Calculated properties

Calculations on a Ga substitutional on Ge in orthorhombic Cu2GeSe3 (sublattice concentration 1/5) with PBEsol (remark: doubtful: it relaxed to a cell whose proportions differ from the given one's by over 8%) yield a DOS near EF (about ±0.4 eV) of 0.241 states/eV per atom.